First-principles data

compound & space group & system & lab value & method & computed E$_g$^dir [eV] \\
\hline
monoclinic BaPbZr$_2$O$_6$ & Cm, #8 & - & - & GW (G₀W₀@PBE) & 5.006 \\
LiBiZr2Se6 & Pmm2 & at 0.5 GPa & - & DFT (LDA) & 0.844 \\
tetragonal Pb$_2$HfTiO$_6$ & P4/mmm, #123 & - & - & DFT-HSE06 & 2.873 \\
rhombohedral Cd$_2$SeTe & R3m, #160 & - & - & GW (G₀W₀@PBE) & 0.860 \\
rutile tin(IV) oxide & P4$_2$/mnm, #136 & - & band gap = 3.59 eV (rutile, direct forbidden) & r2SCAN+rVV10 & 1.566 \\
trigonal Al$_3$AsSb$_2$ & P3m1, #156 & (10-10) biaxial strain, ε = -1% & - & PBE+D3 & 0.391 \\
Ge2NBr & - & sheet, on the lattice of Ge2NI & - & PW91 & 1.259 \\
moly disulfide (MoS$_2$) & - & atomically thin sheet, uniaxially strained by +1% along a shortest lattice vector & - & DFT (LDA) & 1.635 \\
tetragonal lanthanum orthotantalate (LaTaO$_4$) & I-4m2, #119 & uniaxially strained by -0.5% along [110] & - & DFT-PBEsol & 2.945 \\
tetragonal lead(II) titanate & P4mm, #99 & - & - & DFT-PBEsol & 2.789 \\
hexagonal lanthanum sesquioxide & - & -3% biaxial (0001) strain at constant perpendicular cell length & La2O3 (C-form, Ia-3): optical gap = 5.6 eV (film, onset of strong absorption, UV absorption edge) & HSE06@PBE & 5.754 \\
4H-stannic sulfide & - & (0001) biaxial strain, ε = -1.6% & unstrained SnS2 (CdI2 type, P-3m1): smallest direct gap = 2.88 eV (single crystal, forbidden direct transitions, optical absorption) & GW (G₀W₀@PBE) & 2.255 \\